We ran r2SCAN on r2SCAN+rVV10 geometries on a surface O atom (bonded to Si, and to Si of the adsorbate; 0.4 Å below the adsorbate-free surface's top heavy atom) beside the adsorbed product of the step O-SiMe3* + SiCl4 → O-SiCl3* + SiMe3Cl (earlier: SiMe3(NMe2) binds at O-H and loses NMe2 as HNMe2) on SiO<sub>2</sub>(101) (α-cristobalite, single SiOH: 4.9 nm⁻²) (areal coverage of 0.61 per square nanometer) (remark: the product may have lower forms) and found that its Bader effective charge of oxygen in the ground state is -1.62 e and its Bader charge of O with the core hole (hole charge included) is -0.92 e.